Simulation summary

Formula  Case  Functional  Remark  Activation energy from the adsorbed reactant [eV]
reaction Ti(CH3CH(CH3)O)4* → Ti(CH3CH(CH3)O)3* + CH3CH(CH3)O* on Si-terminated C54-TiSi2(111) precovered with 7.7 CH3 per nm²  A = 1.82 nm²  r2SCAN+rVV10//rev-vdW-DF2  the same calculation in rev-vdW-DF2 missed its lab check on clean surfaces' barriers; the surface itself rearranges; an adsorbed state may be short-lived; the layer rearranges into a higher form than its reference, and a lower one may exist; a lower path, on which other bonds change too, may exist  2.84
the reaction CHCHCCHCH* → CHCHCCH* + CH* on Ir(100)  -  rev-vdW-DF2  this method missed its lab check  1.41
Si3H8* dissociation into SiH3SiH2* + SiH3* on the silicon-terminated (210) surface of HfSi (b < c < a setting)  -  r2SCAN+rVV10//rev-vdW-DF2  the same calculation in rev-vdW-DF2 missed its lab check; an adsorbate has partly split  0.07
reaction SiH4* → SiH3* + H* on Si-terminated CoSi2(111) precovered with 3.4 acac per nm²  1.49 nm² cell, acac: acetylacetonate  RPBE//rev-vdW-DF2  the surface itself rearranges; the layer rearranges into a lower form than its reference; the layer has a lower arrangement that the search missed; counts from the reactant's rearranged layer; the top may be too high, as its layer is in a higher form than the reactant's  1.95